[LAK + Boltzmann transport] fcc Ir(111) under a graphene monolayer, surface cell area 102 Å² (remark: the same calculation in r2SCAN missed its lab check): fraction of drift momentum lost in surface scattering, 1 - p (0 if specular) = 0.490, thickness-normalized surface resistivity contribution, Δρ·t per surface, thick film = 2.90 μΩ cm nm
[RPBE] single Ti adatom on θ-TaN(0001), with a full layer of NH in the places of the next N, reacted surface configurations included (remark: the same calculation in r2SCAN+rVV10 missed its lab check; it reacts with the surface, and a lower structure may well be missing; an idealized termination): binding energy relative to the free atom (positive = bound) = 6.16 eV
[ωB97M(2) with measured sublimation enthalpies] the reaction 1/2 [Al(N(CH3)2)3]2(g) + 1/3 [CuI]3(g) → Cu(s) + Al(N(CH3)2)2I(g) + CH3NCH2(g) + 1/2 H2(g) (remark: the same calculation in ωB97M-V missed its lab check): ΔrH(298 K) = 1.87 eV
[TASK on r2SCAN+rVV10 geometries] PbTiO₃(001) thin-film capacitor (polar tetragonal P4mm phase) with Rh-terminated RhAl(001) electrodes at zero bias (short circuit), 16 cation planes thick, ending in TiO2 below and PbO above, CsCl-type RhAl strained to fit the film, abrupt single-domain model, polarized away from the top interface (remark: not checked against measurements; the electrode is strained by up to 7.8%; carriers spilled into the film in r2SCAN+rVV10, so barriers and fields reflect a pinned band edge, not the interface): normal component of the electric field within the film (negative if directed against the polarisation) = -4.4 MV/cm
[DFT (PBEsol)] P at the Mo/β-Si₃N₄ coincidence phase boundary, (110) plane of Mo against (0001) plane of β-Si₃N₄, Γ = 1/1.05 atoms/nm², 15:2 interface supercell, twisted by 19.5°, Si₃N₄ lattice strained 3.6% and 1.5% (remark: the same calculation in r2SCAN missed its lab check; an idealized interface, with no sites tried inside the Si3N4; the fracture surfaces are metastable): Rice-Wang change in work of separation per solute atom, solute on the Mo fracture surface (negative if embrittling) = -0.87 eV
[r2SCAN with semicore states] a-InGaZnO₄ (cooling rate 3 K/ps), In atom (bonded to 6 O at 2.09 to 2.55 Å), defect-free, melt-quenched sample 7 (remark: such values missed their lab check, which had only other elements; a learned potential made the glass): quadrupole coupling constant C_Q of ¹¹⁵In = 300 MHz
[r2SCAN+rVV10] NMe3 adsorbed on bare RuO2(110), molecular adsorption, coverage 0.85 nm⁻² (remark: the slab's magnetism is unchecked; the slab's magnetism is probably much exaggerated): slab deformation energy = 0.26 eV, adsorbate preparation energy = 0.10 eV, adsorbate-slab interaction energy, excluding deformation energies = -2.24 eV, dispersion component of the adsorption energy from the nonlocal correlation functional = -0.49 eV
[transition-state theory with Eckart tunneling on CCSD(T)//ωB97X-D3(BJ)] gas-phase proton-transfer reaction MoOCl₄ + HCOOH → MoO(HCOO)Cl₃ + HCl (remark: the same calculation in ωB97M-V missed its lab check on rates; overstated, as the saddle lies below the reactants; its basis overbinds saddles with such heavy atoms, so the barrier is probably too low): log10 k_HPL at 100 °C (k in cm³/molecule/s) = -13.1, log10 k_HPL at 200 °C (k in cm³/molecule/s) = -13.2, log10 k_HPL at 300 °C (k in cm³/molecule/s) = -13.3, log10 k_HPL at 400 °C (k in cm³/molecule/s) = -13.2
[DFT (PBEsol)] fcc Pt, substitutional Ta atom (remark: this method missed its lab check): triply degenerate eigenvalue of the elastic dipole tensor (> 0 for dilatation of the crystal) = 2.9 eV
[rev-vdW-DF2//r2SCAN+rVV10] OH- and NH-terminated β-Si₃N₄(0001) (6.0 OH/nm², 6.0 NH/nm²), reaction C4H12NSi* + H2O → C4H13NOSi + H* at a full inhibitor layer of bis(dimethylamino)dimethylsilane (bound by SiMe2(NMe2)2 + H* → SiC4H12N* + C2H7N; 2.0 per nm²), slab cell with a surface area of 1.50 nm² (remark: r2SCAN+rVV10 missed its lab check on layers' densities and losses; the slab has a lower form): activation energy Ea referenced to the adsorbed state = 1.46 eV, apparent barrier (transition state vs. separated reactants) = 1.09 eV, ΔE, separated reactants → adsorbed products = -0.36 eV, reaction energy from the separated reactants to the separated products = 0.57 eV, byproduct desorption energy, E_des = 0.94 eV
[RPBE//r2SCAN+rVV10] AlN(10-10), with one NH2 on each top Al and one H on each top N, after adsorbing 4.3 HCl per nm², A = 0.93 nm² per surface cell: ΔE_vac vs. the unmodified surface (referenced to the potential deep in the slab) = 2.94 eV
[PBEsol at r2SCAN's lattice] c-Si, Zn–N complex (Zn_Si–N_Si), charge -1, C3v symmetry, local vibrational mode: the only one, 2-fold degenerate: ω_harm (64-site cell, 1 k-point) = 610 cm⁻¹